Computed values

Compound & Case & Functional & Remark & Result & lab value \\
\hline
Nb(110)–wurtzite-type AlN(10−10) interface & - & r2SCAN+rVV10 & this method failed its lab check & interfacial work of separation 3.06 J/m^2; interfacial work of adhesion (bounded above by 2γ of the metal) 3.06 J/m^2; angle of contact 76 degrees & - \\
P63/m PrBr3(10-10) on P-4m2 InGaAs2(100) [zincblende (110)] & - & r2SCAN+rVV10 & - & interfacial work of separation 0.21 J/m^2; d_min (film–substrate) 2.81 Å; interfacial dipole energy 0.00 eV & - \\
PtSi on Si(111), with segregated Sb & - & r²SCAN & - & interfacial energy 0.85 J/m^2 & - \\
Pmmn Cu3Al(100)/F-43m GaAs(110) stack & - & r2SCAN+rVV10 & - & d_min (film–substrate) 2.38 Å; interfacial dipole energy 0.44 eV & - \\
crystalline Ni3Ru/a-ZrO2 interface, with 4.5 O/nm² at the interface & - & r2SCAN with HSE06 band edges & a learned potential made the glass; doubtful & p-type SBH 2.667 eV & - \\
In0.8125Al0.0625Ga0.125Sb–InSb heterointerface, pseudomorphic on InSb(001) & - & HSE06 + SOC & - & conduction band offset (InSb relative to In0.8125Al0.0625Ga0.125Sb) 0.002 eV; valence band offset (In0.8125Al0.0625Ga0.125Sb relative to InSb) 0.021 eV; calculated bandgap of In0.8125Al0.0625Ga0.125Sb 0.055 eV; calculated bandgap of InSb 0.077 eV & - \\
Cmc21 Ca3Ti2O7(100) grown on P-4m2 Ga2AsP(001) [zincblende (100)] & - & r2SCAN+rVV10 with HSE06 band edges & - & valence band offset (Ca3Ti2O7 relative to Ga2AsP) -3.06 eV; conduction band offset (Ca3Ti2O7 relative to Ga2AsP) -0.79 eV & - \\
Cd(0001)–In2O3(0001) (corundum type) interface & - & r2SCAN+rVV10 & this method failed a lab check: a work of adhesion's change between two substrates & interfacial work of separation 1.11 J/m^2; interfacial work of adhesion (bounded above by 2γ of the metal) 0.92 J/m^2; angle of contact 0 degrees & - \\
P3112 V6C5(0001)/Fm-3m GeTe(111) stack & - & r2SCAN+rVV10 & - & d_min (film–substrate) 2.00 Å; interfacial dipole energy 0.77 eV & - \\
Fm-3m KBr(100) on I41/amd ZrSiO4(110) & - & r2SCAN+rVV10 & - & interfacial work of separation 0.30 J/m^2; d_min (film–substrate) 2.69 Å; interfacial dipole energy -1.19 eV & - \\
Pnma Cr3C(010) on P-6m2 InSe(0001) & - & r2SCAN+rVV10 with HSE06 band edges & this method failed a lab check: a barrier's change between two metals on one substrate & n-type SBH 0.48 eV; p-type SBH 0.63 eV & - \\
Pt5Ga3/6H-SiC(000-1) metal-semiconductor junction & - & r2SCAN with HSE06 band edges & this method failed its lab check & n-type SBH 0.88 eV; p-type SBH 2.03 eV & - \\
ZrNBr on WS2 & - & r2SCAN+rVV10 with HSE06 band edges & - & conduction band offset (ZrNBr relative to WS2) -0.620 eV & - \\
Ga0.75Al0.25As–GaAs heterointerface, pseudomorphic on GaAs0.4375P0.5625(001) & - & HSE06 + SOC & - & conduction band offset (GaAs relative to Ga0.75Al0.25As) -0.151 eV; valence band offset (Ga0.75Al0.25As relative to GaAs) -0.152 eV; calculated bandgap of Ga0.75Al0.25As 1.720 eV; calculated bandgap of GaAs 1.417 eV & the interface of GaAs with Al0.25Ga0.75As: conduction band offset 0.2 eV (in size, approximate composition), valence band offset 0.1 eV (in size, approximate composition) \\
Pt3Re/a-ZrO2 interface & - & r²SCAN & a learned potential made the glass & Φm of the separated electrode 5.075 eV; work of separation W_sep without relaxation 1.802 J/m^2 & - \\
P4/mmm TiAlN2(001) [rock salt (100)]/Fm-3m PbF2(111) stack & - & r2SCAN+rVV10 & - & d_min (film–substrate) 1.71 Å; interfacial dipole energy -0.59 eV & - \\
R-3m MgCN2(01-12) on C2/c BiVO4(110) & - & r2SCAN+rVV10 & - & interfacial work of separation 0.44 J/m^2; d_min (film–substrate) 2.20 Å; interfacial dipole energy 0.41 eV & - \\
NiSi2 on Si(001), with segregated Sr & - & r²SCAN & - & interfacial energy 0.43 J/m^2 & - \\
As impurity on a mixed (Ge,Si) site at the interface between Ti5Si3(0001) and Si0.5Ge0.5(111) & 1.88×10¹⁴ cm⁻² & HSE06 & another sort of site lies lower; an idealized interface; the same calculation in r2SCAN failed its lab check & ΔΦBn (doped − undoped) -0.02 eV & - \\
Ti3Mg on amorphous ZrO2 & - & r²SCAN & a learned potential made the glass & Φm of the separated electrode 3.546 eV; work of separation W_sep without relaxation 3.706 J/m^2 & - \\
P-4m2 InGaAs2(100) [zincblende (110)]/Fm-3m Cs2PtCl6(110) stack & - & r2SCAN+rVV10 & - & interfacial work of separation 0.24 J/m^2; d_min (film–substrate) 2.69 Å; interfacial dipole energy -0.50 eV & - \\
P-6m2 MoP(0001)/P43212 SiO2(100) stack & - & r2SCAN+rVV10 & - & d_min (film–substrate) 1.93 Å; interfacial dipole energy -2.59 eV & - \\
a-ZrO2/InGaP2 heterojunction & - & dielectric-dependent PBE0 & a learned potential made the glass; this method failed its lab check & calculated gate dielectric bandgap 5.448 eV & - \\
C2/m CuAl(001)/P-4m2 AlInP2(100) [zincblende (110)] stack & - & r2SCAN+rVV10 & this method failed a lab check: work of separation & interfacial work of separation 1.92 J/m^2 & - \\
Pm-3m ScRh3(110) on Pmc21 ScAlN2(110) [wurtzite (10-10)] & - & r2SCAN+rVV10 & - & d_min (film–substrate) 2.01 Å; interfacial dipole energy 1.26 eV & - \\
amorphous La0.6Al0.4O0.91N0.39 on 4H-SiC & - & dielectric-dependent PBE0 & a learned potential made the glass & calculated gate dielectric bandgap 3.859 eV & - \\
interfacial boron impurity on silicon lattice sites, NiSi(101) on Si(111) & 1.95×10¹⁴ cm⁻² & HSE06 & an idealized interface; the same calculation in r2SCAN failed its lab check & site energy w.r.t. the main interface site (substitutional, bulk-like Si) 0.84 eV; E(Si site, 3rd atomic layer of Si) − E(main interface site) 0.48 eV; energy with respect to the main interfacial site when replacing Si in the first atomic layer of silicon 0.00 eV; E_rel (Si site, NiSi interior, main interface site = 0) 1.23 eV & - \\
monolayer HfNI stacked on monolayer phosphorene & - & HSE06 with r2SCAN's spin-orbit shift & - & calculated bandgap of phosphorene 1.554 eV; calculated bandgap of HfNI 1.367 eV & - \\
Hg0.6875Mg0.3125S/Zn0.8125Mg0.1875S0.4375Te0.5625 on MgS0.875Te0.125(001) & - & HSE06 + SOC & - & conduction band offset (Zn0.8125Mg0.1875S0.4375Te0.5625 relative to Hg0.6875Mg0.3125S) 1.414 eV; valence band offset (Hg0.6875Mg0.3125S relative to Zn0.8125Mg0.1875S0.4375Te0.5625) -0.690 eV; calculated bandgap of Hg0.6875Mg0.3125S 1.320 eV; calculated bandgap of Zn0.8125Mg0.1875S0.4375Te0.5625 2.044 eV & - \\
R-3 MgPSe3(0001)/P42/mnm GeO2(110) stack & - & r2SCAN+rVV10 & - & interfacial work of separation 0.29 J/m^2; d_min (film–substrate) 3.06 Å; interfacial dipole energy -0.05 eV & - \\
I41/amd HfSiO4(100) grown on P63/mmc InGaO3(0001) & - & r2SCAN+rVV10 with HSE06 band edges & - & valence band offset (HfSiO4 relative to InGaO3) 0.30 eV; conduction band offset (HfSiO4 relative to InGaO3) 4.29 eV & - \\
Ni(001) on PbWO4(001) (scheelite structure) & - & r2SCAN+rVV10 with HSE06 band edges & - & n-type SBH 1.52 eV & - \\